Calculated properties

| Formula | Space group | Functional | Remark | Debye mean of the sound speeds [km/s] | Highest sound speed in any direction [km/s] | Lowest sound speed in any direction [km/s] | Acoustic impedance of a polycrystal [MRayl] | Least lattice thermal conductivity at 300 K by Cahill's model [W/(m K)] |
|---|---|---|---|---|---|---|---|---|
| monoclinic Hf$_{6}$N$_{12}$Sc$_{5}$ | C2/m, monoclinic | r²SCAN | metallic, and in good metals electrons carry most of the heat | 4.83 | 7.51 | 4.20 | 64.3 | 1.35 |
| Zr3C2Te | P63/mmc | r²SCAN | metallic, and in good metals electrons carry most of the heat | 4.35 | 6.67 | 3.76 | 47.3 | 1.06 |
| monoclinic Hf$_{3}$N$_{5}$RbTi | P2$_{1}$/m, monoclinic | r²SCAN | - | 3.63 | 6.45 | 2.67 | 54.8 | 1.08 |
| triclinic BiCs$_{2}$Se$_{3}$Tl | P$\bar{1}$, triclinic | r2SCAN+rVV10 | - | 1.03 | 2.13 | 0.66 | 10.2 | 0.18 |
| ThMg35B72 | P6/mmm | r²SCAN | metallic, and in good metals electrons carry most of the heat | 6.96 | 12.17 | 4.97 | 30.6 | 1.72 |
| monoclinic S$_{24}$Sc$_{4}$Zr$_{9}$ | C2/m, monoclinic | r2SCAN+rVV10 | - | 2.75 | 6.28 | 1.73 | 16.1 | 0.65 |
| tetragonal Cu$_{2}$MgSc$_{2}$ | P4/mbm, tetragonal | r²SCAN | metallic, and in good metals electrons carry most of the heat | 2.47 | 5.28 | 1.95 | 21.7 | 0.69 |